Calculated properties

Within r2SCAN meta-GGA, PbCa2 in Pnma is found to have an enthalpy of formation of -0.72 eV atom⁻¹. When it is measured, the formation enthalpy is -215.6 kJ/mol.
Within HSE06 hybrid DFT, Co10Ge3O16 in R-3m is found to have an enthalpy of formation of -1.59 eV atom⁻¹.
Sr2TeF2 in P-3m1 was studied in r2SCAN meta-GGA, where its enthalpy of formation equals -3.25 eV atom⁻¹.
Within r2SCAN+U, KNiPO4 in Pna21 is found to have an enthalpy of formation of -2.20 eV atom⁻¹.
Ni4Ti3As4 in P-43m was studied in r2SCAN meta-GGA, where its enthalpy of formation equals -0.75 eV atom⁻¹.
Within r2SCAN meta-GGA, Ti3WN4 in P4mm (no spin) is found to have an enthalpy of formation of -1.45 eV atom⁻¹.
ordered Sr0.5Ca0.5F2 in I41/amd was studied in r2SCAN meta-GGA, where its enthalpy of formation equals -4.23 eV atom⁻¹.
Within r2SCANh, antifluorite Rb2O in Fm-3m is found to have an enthalpy of formation of -1.03 eV atom⁻¹. In experiments on Rb2O (Fm-3m), the formation enthalpy is -78.9 kcal/mol (marked doubtful in source).
GaAgTeS in Cc was studied in r2SCAN+rVV10, where its enthalpy of formation equals -0.43 eV atom⁻¹.
Within r2SCAN+rVV10, Ag3K2RbP2 in R-3m is found to have an enthalpy of formation of -0.40 eV atom⁻¹.
Within r2SCAN meta-GGA, GaCoMnV in P-43m is found to have an enthalpy of formation of -0.26 eV atom⁻¹.
Within r2SCAN meta-GGA, RuB in F-43m is found to have an enthalpy of formation of 0.47 eV atom⁻¹.
Within r2SCAN meta-GGA, Ga3Ni2Y in P6/mmm is found to have an enthalpy of formation of -0.60 eV atom⁻¹.
InGeTe3 in P-31m was studied in r2SCAN+rVV10, where its enthalpy of formation equals -0.27 eV atom⁻¹.
NiCrAs2 in Pnnm was studied in r2SCAN meta-GGA, where its enthalpy of formation equals -0.29 eV atom⁻¹.
Within MS2, BiPtLi in F-43m is found to have an enthalpy of formation of -0.39 eV atom⁻¹.
Within r2SCAN meta-GGA, P2O5 in Fdd2 is found to have an enthalpy of formation of -2.11 eV atom⁻¹. Measurements on it find a formation enthalpy of -3096 kJ/mol for P4O10 (orthorhombic, 298 K).
ZrB in R-3m was studied in r2SCAN meta-GGA, where its enthalpy of formation equals -0.76 eV atom⁻¹.
Within r2SCAN meta-GGA, Zr2VN3 in Immm is found to have an enthalpy of formation of -1.69 eV atom⁻¹.
SnCuPt2 in P4/mmm was studied in r2SCAN meta-GGA, where its enthalpy of formation equals -0.34 eV atom⁻¹.
Within r2SCAN meta-GGA, Mn2Ge in P63/mmc is found to have an enthalpy of formation of -0.14 eV atom⁻¹.
CaRbI3 in Pnma was studied in r2SCAN meta-GGA, where its enthalpy of formation equals -1.83 eV atom⁻¹.
Within HSE06 hybrid DFT, InAgSiS4 in I-4 is found to have an enthalpy of formation of -0.64 eV atom⁻¹.
Within r2SCAN meta-GGA, Ga3Ni2Eu in P6/mmm is found to have an enthalpy of formation of -0.48 eV atom⁻¹.
Ni5Mn3 in Cmmm was studied in r2SCAN meta-GGA, where its enthalpy of formation equals -0.22 eV atom⁻¹.
BiInSe3 in P21/m was studied in r2SCAN+rVV10, where its enthalpy of formation equals -0.55 eV atom⁻¹.
Within r2SCAN meta-GGA, half-Heusler CoTiSb is found to have an enthalpy of formation of -0.66 eV atom⁻¹.
Within HSE06 hybrid DFT, ordered AlAs0.875P0.125 in F-43m is found to have an enthalpy of formation of -0.63 eV atom⁻¹.
antifluorite Mg2Ge was studied in r2SCAN meta-GGA, where its enthalpy of formation equals -0.36 eV atom⁻¹. In experiments on it, the formation enthalpy is -115.2 kJ/mol, or -0.398 eV/atom (cubic, 298 K).
Within r2SCAN meta-GGA, Ca2Mg(BO3)2 in C2/m is found to have an enthalpy of formation of -3.05 eV atom⁻¹.
Within r2SCAN meta-GGA, Bi2HgCa3 in P-3m1 is found to have an enthalpy of formation of -0.88 eV atom⁻¹.
Within r2SCAN meta-GGA, L12 TiPt3 in Pm-3m is found to have an enthalpy of formation of -0.92 eV atom⁻¹.